First-principles data

an O vacancy with added H near the interface of orthorhombic Hf0.5Zr0.5O2(100) on amorphous SiO2, 0.3 Å into the orthorhombic Hf0.5Zr0.5O2 from interface 1; HISS (remark: one site in one model; the passivant doesn't stay bonded at the defect; includes a wider rearrangement of the stack; its depth differs with its charge; the same calculation in HSE06 missed its lab check); ε(+3/+1) − E_VBM (orthorhombic Hf0.5Zr0.5O2) 4.13 eV
cleavage of the Ti–O bond by aqueous F⁻ in the Ti(OH)3-OTi(OH)3 cluster model of TiO2, 3 additional explicit water molecules, 1 M etchant, pathway in which the metal first binds the incoming group; LC-ωPBE-D3(BJ)/SMD//B3LYP-D4 (remark: this method missed its lab check; the change with temperature is unreliable; the metal has fewer neighbors than in many solids, so may react far more easily than its film; the metal may hold too few waters; ωB97M-V's barriers on metals are below measured ones; forms with a further bridge, which can be much lower, were left out); log10 of the pseudo-first-order Eyring rate constant per bond in s⁻¹ at 80 °C and 1 mol/L etchant 5.8